Simulation summary

With DFT (PBEsol), we obtain for CoFe₉MnPt (space group I4/mmm, No. 139) (I4/mmm chemical order, 100% hetero-pairs) a D(E) averaged from about 0.4 eV below to about 0.4 eV above EF of 1.006 states/eV per atom, a spin polarisation near the Fermi level of 8.89 %, a highest spin magnetic moment among all atomic sites of 2.548 Bohr magnetons and a relative energy vs. P4mm ordering of 2.639 meV atom⁻¹.

With SG4, we obtain for Al₃As₂In₃Sb₄ (space group P3m1, No. 156) a bulk modulus B of 53 GPa.

With DFT-LDA, we obtain for C14H16Cl2N2O6 (space group P-1) (at 2 GPa) (remark: doubtful) a conduction-band effective mass of 5.93 m₀.

Calculations on MgPb₃S₂SeTe (space group P1, No. 1) (at 1.5 GPa) with vdW-DF-cx yield a conduction-band effective mass of 0.25 m₀.